Formula & Case & Method & Remark & Isotropic ³¹P hyperfine coupling a [MHz] & Axial ³¹P hyperfine coupling b (A∥ = a + 2b) [MHz] \\
\hline
3C-GaP & hydrogen in an interstitial position, charge 0, spin 1/2, about C3v symmetry, nucleus: P with 4 Ga at 2.36 to 2.37 Å, 2.37 Å from the atom with the most spin, mean of 3 alike & DD-PBE0 on HSE06 geometries & this charge is never the stable one; the isotropic part lacks core polarization & 72.2 & 11.7 \\
zinc-blende InP & phosphorus–indium divacancy, charge -1, spin 1/2, about C3v symmetry, nucleus: P with 4 In at 2.53 to 2.61 Å, 2.53 Å from the atom with the most spin, mean of 6 alike & HSE06 & this charge is never the stable one; the isotropic part lacks core polarization & 12.8 & 5.61 \\